Simulation summary

According to r2SCAN molecular dynamics, the recoil ejection of Ga from the surface of pristine GaN(101̄0) (Ga atom 0.26 Å below the topmost atom, with 3 Ga-N bonds to the surface, 10.3 eV recoil along the outward surface normal, 0.99 nm² cell, 0 K, single trajectory) has a rise of the Ga (at 9.87 fs) of 0.52 Å, a rise of the Ga (at 21.14 fs) of 1.05 Å, a rise of the Ga (at 34.19 fs) of 1.58 Å, a rise of the Ga (at 46.35 fs) of 2.03 Å, a rise of the Ga (at 62.44 fs) of 2.56 Å and a rise of the Ga (at 79.28 fs) of 3.05 Å.

According to ωB97X-D3(BJ), the transition state for gas-phase oxidative addition of SiH₂Cl₂ to Rh(CH₂CHCH₂)(CO) to give Rh(CH₂CHCH₂)(SiH₂Cl)Cl(CO) (on the singlet surface) has a Si-Cl distance (breaking bond) of 2.19 Å, a Si-Cl Mayer bond order (breaking bond) of 0.82, a Rh-Si distance (forming bond) of 2.38 Å, a Rh-Si Mayer bond order (forming bond) of 0.60, a Rh-Cl distance (forming bond) of 2.41 Å and a Rh-Cl Mayer bond order (forming bond) of 0.47.

According to optB86b-vdW on r2SCAN geometries, Hf dissolved in elemental tantalum in Im3̄m (remark: the same calculation in r2SCAN missed its lab check on differences between solutes) has an equilibrium activation energy of diffusion by vacancies, from its most stable site of 3.60 eV.

According to r2SCAN, fluorine substituting for oxygen in amorphous gallium zinc oxide with Ga:Zn = 1:5 (site: O, original bonds: O–Ga 1.82 Å, O–Ga 1.84 Å, O–Zn 1.98 Å) (remark: a learned potential made the glass; not checked against measurements; one site in one model) has a Fermi level, counted upwards from the conduction band minimum, at which the ion takes two electrons and parts into a neutral O vacancy and a distant ion (charge +1) of 0.60 eV.

At the harmonic transition-state theory on rev-vdW-DF2 level, the reaction Ni(tmeda)Cl2* → Ni(CH3N(CH2)CH2CH2N(CH3)CH3)Cl2* + H* on Ni/Si-terminated NiSi(111) precovered with 2.6 H per nm² (1.54 nm² cell, tmeda: tetramethylethylenediamine) (remark: this method missed its lab check on clean surfaces' barriers; an adsorbed state may be short-lived; only an estimate, as no saddle converged; may be too fast, as any rise to the separated fragments isn't counted) shows a log10 of the forward rate constant in s⁻¹ (200 °C) of -9.2, a log10 of the forward rate constant in s⁻¹ (300 °C) of -5.2 and a log10 of the forward rate constant in s⁻¹ (400 °C) of -2.4.

According to HISS, N on the Si site near the interface of SiO₂ on Si(001) (d = 1.4 Å into Si from interface 2, 4 bonded Si neighbours) (remark: one site in one model; the same calculation in HSE06 missed its lab check) has a transition level above valence band of Si (+1/0) of 0.27 eV and a transition level above valence band of Si (0/-1) of 1.25 eV.

At the r2SCAN+rVV10 level, the band of the Si-O stretch of O bonded to three La and Si (mixed with the symmetric N-C stretch of CH3 bonded to N; the higher in wavenumber of 2 such; one mode per cell) at the reacting site after the step SiMe3(NMe2) → SiMe3* + NMe2* on bare La₂O₃(0001) in its hexagonal phase (A_cell = 1.2 nm²) (remark: not checked against measurements; the product may have lower forms) shows an infrared intensity (per cell, field normal to the surface) of 74 km/mol.

According to r2SCAN, Mn at the coincidence interface of Ru(0001) with O-terminated α-quartz SiO2(0001) (most stable site, one solute atom per 0.82 nm², matched at 13:4 surface cells, rotated by 13.9°, SiO2 strained by -0.9% and -0.9%) (remark: an idealized interface, with no sites tried inside the SiO2) has a Hirshfeld magnetic moment of the Mn solute of 3.00 μB.

According to HSE06 ΔSCF, a Si atom (bonded to 3 Si at 2.38 to 2.41 Å; 0.0 Å from the defect's centre; 0.5 Å into the Si0.75Ge0.25 from the interface) at a Si dangling bond (backed by three Si) (charge -1; 0.5 Å into the Si0.75Ge0.25 from the interface) in a stack of SiO₂/strained-Si₀.₇₅Ge₀.₂₅(001) (in-plane lattice constant of Si) (remark: atoms' shifts narrowly missed their lab check; one small model of the interface; the alloy is an ordered stand-in; the frozen core made Si's shifts 12% too large in test molecules) has a core-level Si 2p binding-energy shift (relative to the mean line inside the Si0.75Ge0.25 without the defect) of -1.40 eV.

At the HSE06 level, Mg incorporated on the Al sublattice neighboring Zn incorporated on the Al sublattice in aluminium nitride (lowest-energy configuration for each charge state) (remark: not checked against measurements) shows a change in formation energy at a hydrostatic volume change of -1.5% (charge 0) of 180 meV, a change in formation energy at a hydrostatic volume change of +1.5% (charge 0) of -181 meV, a change in formation energy at -2% biaxial strain in the (001) plane (charge 0) of 407 meV, a change in formation energy at +2% biaxial strain in the (001) plane (charge 0) of -476 meV, a change in formation energy at -1% strain under uniaxial stress along [100] in the most favourable orientation (charge 0) of 52 meV and a change in formation energy at +1% strain under uniaxial stress along [100] in the most favourable orientation (charge 0) of -116 meV.

According to ωB97M-V/SMD//B3LYP-D4, W-O bond breaking by HF₂⁻(aq) in WO₃ modeled as a WO₂(OH)-OWO₂OH cluster (with 4 extra explicit water molecules and 1 M etchant, route where the new group first attaches to the metal) (remark: this method missed its lab check; includes the metal's uptake of water; the metal may hold too few waters; forms with a further bridge, which can be much lower, were left out) has a Gibbs energy of the reactant complex relative to the separated reactants (25 °C) of -64.7 kJ/mol, a Gibbs energy of the first transition state relative to the separated reactants (W-F forms and H transfer, 25 °C) of -47.6 kJ/mol, a Gibbs energy of the first intermediate relative to the separated reactants (with the bond whole and a new group other than water on the metal, 25 °C) of -85.1 kJ/mol, a Gibbs energy of the second transition state relative to the separated reactants (W-F forms, 25 °C) of -56.2 kJ/mol, a Gibbs energy of the second intermediate relative to the separated reactants (with the bond whole and a new group other than water on the metal, 25 °C) of -110.2 kJ/mol and a Gibbs energy of the third transition state relative to the separated reactants (H transfer, 25 °C) of -53.3 kJ/mol.

At the r2SCAN with HSE06 band edges level, Mn incorporated on the Ta sublattice in anosovite-type tritantalum pentanitride (8f Wyckoff site, 6 N neighbours, mean distance 2.09 Å) (remark: a lower state may be missing; less sure for a partly filled d or f shell; this method missed its lab check) shows a transition level above valence band (-1/-2) of 1.78 eV and a transition level below conduction band (-1/-2) of 0.49 eV.

At the RPBE//rev-vdW-DF2 level, the reaction SiH3SiH* → SiH3* + SiH* on Si-terminated ZrSi2(021) (axes c < a < b) (remark: a bond is so stretched that an adsorbate may be little more than its pieces; the barrier may be far too high, as the path may not begin at the reactant's lowest pose; the path may not begin at the reactant's pose) shows an activation barrier from the adsorbed reactant of 0.43 eV.

At the HSE06 on r2SCAN geometries level, an O atom (bonded to 2 In and 2 Zn; 2.93 Å from the defect) at an O vacancy holding one H (charge +1; as H on metal; the missing O was bonded to 4 Zn; nearest metals Zn at 1.9 Å, Zn at 2.0 Å, Zn at 2.0 Å, Zn at 2.6 Å and In at 3.0 Å) in In-Zn-O in the amorphous phase (In:Zn at. ratio 1:5) (remark: such values missed their lab check; a learned potential made the glass; the sign means little, as η is near 1) shows a quadrupole coupling C_Q of ¹⁷O of 2.86 MHz.

According to r2SCAN with HSE06 band edges + a polaron self-interaction correction, Er incorporated on the Zr sublattice in ordered Hf₀.₅Zr₀.₅O₂ in P2₁ (alloy with ordered site occupancies) (remark: a charge may not be stable; the host's gap may be too narrow; the carriers probably lie mostly on the host's atoms; this method missed its lab check; 4f levels left out) has a transition level above valence band (+1/0) of 0.73 eV, a transition level below conduction band (+1/0) of 4.97 eV, a transition level above valence band (0/-1) of 0.76 eV and a transition level below conduction band (0/-1) of 4.95 eV.

According to rev-vdW-DF2, the reaction SiCl2SiCl3* → SiCl3* + SiCl2* on Si/Ti-terminated Ti5Si3(0001) (remark: not checked against measurements; the program warned about an electronic state) has a reaction energy (each species adsorbed separately) of -2.14 eV.

According to HSE06, F on O's site next to Zr on Si's site in α-quartz SiO2 in P3221 (charge 0, spin 1/2, about C1 symmetry, nucleus: O with 1 Si at 1.60 Å and 1 Zr at 1.93 Å, 1.93 Å from the atom with the most spin) (remark: this charge is never the stable one) has an isotropic ¹⁷O hyperfine coupling a of 3.56 MHz, an axial ¹⁷O hyperfine coupling b (A∥ = a + 2b) of -0.98 MHz, a quadrupole coupling eQVzz/h of ¹⁷O of -2.33 MHz, a field-gradient asymmetry η of 0.16, a net spin on the atom (in its Voronoi cell) of 0.020 electrons and a net p spin on the atom (in its PAW sphere) of -0.006 electrons.

According to B3LYP-D4/C-PCM, the second transition state in the aqueous oxidation of the Ge-Si bond of Ge(OH)3-SiH3 (a cluster model of SiGe) by peracetic acid (3 further explicit waters, etchant at 1 mol/L, multistep oxidation; at this point: Ge-O forms, O-O breaks and H transfer) has a Ge-Si distance (bond to the leaving group) of 3.183 Å, a magnitude of the imaginary frequency of 385 cm-1, a Ge-O distance (forming bond) of 2.430 Å and an angle between the forming bond and the bond to the leaving group of 33 degrees.

At the rev-vdW-DF2 level, the reaction N₂H₄* → NH₂NH* + H* on Ru(0001) precovered with 1.3 COD per nm² (1.59 nm² cell, cod: 1,5-cyclooctadiene) (remark: this method missed its lab check on clean surfaces' barriers; any barrier to entering the layer is left out) shows an energy of the transition state relative to the gas-phase reactant of -0.53 eV.

At the vdW-DF2 level, EtSH adsorbed on bare WC(0001), ending in W (not dissociated, surface concentration 1.14E14 cm-2) (remark: the same calculation in r2SCAN+rVV10 missed its lab check; at best metastable, as a reacted form is lower in r2SCAN+rVV10) shows an adsorption energy (negative if bound) of -0.96 eV.

At the HSE06-D3(BJ)//r2SCAN+rVV10 level, the etch step (*N)2(*NH)SiF + HF(g) → (*N)(*NH)SiF2 + *NH (HF breaking the Si-N back bond (to *N)) on beta-Si₃N₄ (0001) surface bearing 6.0 NH₂ and 6.0 NH per nm² (A = 1.50 nm² per surface cell) (remark: not checked against measurements) shows an adsorption energy before reaction (negative if bound) of -0.71 eV, a reaction energy (from the separated reactants to the product) of 0.20 eV and a reaction energy (from the separated reactants to the product, at the best site found) of -0.06 eV.

At the ωB97M-V/SMD//B3LYP-D4 level, the first intermediate in the aqueous cleavage of the Si-O bond of Si(OSiH3)(OH)F-OSiH3 (a cluster model of SiO2) by HF with HCl (3 further explicit waters, etchant at 1 mol/L, its parts already together, associative path; at this point: adduct) shows a Si-O Wiberg bond order (bond to the leaving group) of 0.70, an intrinsic atomic orbital charge on the central Si of 1.95 e and an intrinsic atomic orbital charge on the leaving O of -1.02 e.

At the PBEsol level, the band of the bend of OH bonded to two Al (the 2nd highest in wavenumber of 4 such; 2 modes per cell) at the reacting site after the step O-H* + MoF6 → O-MoF5* + HF on hydroxylated α-Al₂O₃(0001) slab bearing 15.3 bridging OH per square nanometer of surface (A_cell = 1.4 nm²) (remark: not checked against measurements; the product may have lower forms; rough, from few k-points) shows an infrared intensity (per cell, summed over both in-plane directions) of 840 km/mol.

At the r2SCAN+rVV10 level, polar o-HfO₂ co-doped on the cation sublattice with Sc (9.38%) and V (9.38%) (fully relaxed, one Hf₂₆Sc₃V₃O₆₄ SQS, uniform shift-across (SA) switching path through Pbcm, O passing through the cation planes) (remark: not checked against measurements) shows a switching barrier of 125.6 meV per formula unit, an energy of the reversed state relative to the start, with the dopants left in place of 0.7 meV per formula unit and a spontaneous polarization (half the charge switched along c) of 77.0 μC/cm².

At the r2SCAN level, nitrogen substituting for oxygen in amorphous gallium zinc oxide with Ga:Zn = 1:1 (site: O, original bonds: O–Ga 1.86 Å, O–Ga 1.87 Å, O–Zn 1.93 Å) (remark: a learned potential made the glass; not checked against measurements, and a related check on crystals missed; a single hole may be bound too weakly; one site in one model) shows a transition level below conduction band (0/-1) of 0.96 eV and a transition level above valence band (0/-1) of 0.93 eV.

At the ωB97M-V/SMD//B3LYP-D4 with no outer waters level, the aqueous conversion of [Y(C2H3O2)(OH)(H2O)5]⁺ (distorted dodecahedral, singlet, ligand bound by 2 carboxyl O) to [Y(C2H3O2)(OH)(H2O)4]⁺ (pentagonal bipyramidal, singlet, ligand bound by 2 carboxyl O) (balanced by liquid water; ligand, in any protonation state: acetate) (remark: not checked against measurements) shows a standard Gibbs energy change at 25 °C of -4.7 kJ/mol.

At the rev-vdW-DF2 level, CH₃CH₂I on Rh(111) in the presence of preadsorbed acac (1.9 ligands/nm²) (1.57 nm² cell, acac: acetylacetonate) shows a shortest bond from adsorbate I to surface Rh of 2.62 Å, a C-H bond length within the adsorbate of 1.10 Å, a C-C bond length within the adsorbate of 1.50 Å and a C-I bond length within the adsorbate of 2.24 Å.

According to rev-vdW-DF2, the band of the antisymmetric Si-C stretch of CH3 bonded to Si (mixed with the rock of CH3 bonded to Si; one mode per cell) at the reacting site after the step SiMe3(NMe2) → SiMe3* + NMe2* on bare InAs(110) surface (A_cell = 1.6 nm²) (remark: the product may have lower forms) has a mean length of the stretching bonds of 1.881 Å.

According to r2SCAN, P migration by the interstitial mechanism in TiSi in Pnma (at the highest saddle for diffusion along [010], P next to 2 Ti and 2 Si) (remark: rough, from a coarse k-mesh) has a relaxation volume of 21.2 Å³.

At the PBEsol ΔSCF on r2SCAN geometries level, an O atom (bonded to 1 Al at 1.77 Å and 3 Mo at 2.08 to 2.22 Å; 3.2 Å from the defect's centre; 1.3 Å outside the electrode's outer plane) at C on O's site (0.9 Å outside the electrode's outer plane) in a stack of a-Al₂O₃ between two Mo(110) contacts (6.2 extra O/nm²) (remark: atoms' shifts narrowly missed their lab check; one small model of the interface; the stack has a lower, rebuilt form; includes a wider rearrangement of the stack; atoms move off their sites) shows a core-level O 1s binding-energy shift (relative to the same atom without the defect) of -0.33 eV, an initial-state part of the O 1s shift (relative to the same atom without the defect) of -0.34 eV and a final-state (screening) part of the O 1s shift (relative to the same atom without the defect) of 0.01 eV.

At the rev-vdW-DF2 level, Al(CH3CH(CH2)CH3)3 adsorbed on Al-terminated RuAl(100) precovered with 1.2 dmbd per nm² (1.61 nm² cell, dmbd: 2,3-dimethylbutadiene) shows a net Bader charge on the adsorbate of -0.15 e, a work function change on adsorption of -0.09 eV and a highest harmonic wavenumber of the adsorbate of 3003 cm-1.

At the DD-r2SCAN level, interstitial O in HfO2 in Pca21 (net spin 1 μB at charge +1 and 0 μB at charge 0) (remark: one charge is never the lowest (negative U); the carrier changes its orbital on the way; from an extrapolated curve; such barriers missed their lab check, and real ones can be far lower) shows a classical capture barrier from the configuration-coordinate curves (hole capture at charge 0) of 0.00 eV.